1. Na2O in Pnma: PET-OMAD-S (machine-learned potential) VRH shear modulus G 18.03 GPa, Hill-averaged Young's modulus 47.39 GPa, Poisson's ratio ν_H in the Hill approximation 0.314, longitudinal acoustic velocity (polycrystalline average) 5.070 km/s, polycrystalline transverse sound velocity 2.640 km/s, θ_D from the mean sound velocity 371.6 K
2. Be3ZnSTe3 in R3m: PBEsol VRH shear modulus G 38.48 GPa, Hill-averaged Young's modulus 96.09 GPa, elastic constant C11 120.3 GPa, elastic constant C12 36.55 GPa, elastic constant C13 33.02 GPa
3. Ag2CdGeS3Te in Cm: MACE-MPA-0 (machine-learned potential) VRH shear modulus G 11.86 GPa, Hill-averaged Young's modulus 32.52 GPa, Poisson's ratio ν_H in the Hill approximation 0.371, longitudinal acoustic velocity (polycrystalline average) 3.403 km/s, polycrystalline transverse sound velocity 1.539 km/s, θ_D from the mean sound velocity 174.7 K
4. Sc8Ge4TeSe3 in R-3m, on the lattice of Sc8Si4TeSe3: PBEsol (remark: doubtful: differences from other cells or methods may come from unequal k-meshes, smearings or other settings) VRH shear modulus G 44.92 GPa, Hill-averaged Young's modulus 114.5 GPa, elastic constant C11 136.1 GPa, elastic constant C12 53.67 GPa, elastic constant C13 61.64 GPa, elastic constant C33 133.6 GPa
5. Mg3SnPb2As3Sb3 in Cm, fixed Cd3SnPb2As3Sb3 cell: r²SCAN VRH shear modulus G 16.81 GPa, Hill-averaged Young's modulus 43.55 GPa, Poisson's ratio ν_H in the Hill approximation 0.295, longitudinal acoustic velocity (polycrystalline average) 3.373 km/s, polycrystalline transverse sound velocity 1.818 km/s, θ_D from the mean sound velocity 189.3 K
6. Ti3Ni13 in P-6m2: EAM (force field) VRH shear modulus G 60.80 GPa, Hill-averaged Young's modulus 160.5 GPa, elastic constant C11 244.7 GPa, elastic constant C12 122.9 GPa, elastic constant C13 83.58 GPa, elastic constant C33 266.0 GPa
7. ZrWMo2S8 in P-6m2: GFN1-xTB (tight binding) (remark: doubtful: it relaxed to a cell whose proportions differ from the given one's by over 8%) VRH shear modulus G 23.79 GPa, Hill-averaged Young's modulus 62.59 GPa, elastic constant C11 150.1 GPa, elastic constant C12 51.79 GPa, elastic constant C13 15.28 GPa
8. Pt5NiCu4 in P4/mmm: EAM (force field) VRH shear modulus G 53.41 GPa, Hill-averaged Young's modulus 147.0 GPa, elastic constant C11 286.2 GPa, elastic constant C12 138.5 GPa, elastic constant C13 179.6 GPa, elastic constant C33 220.0 GPa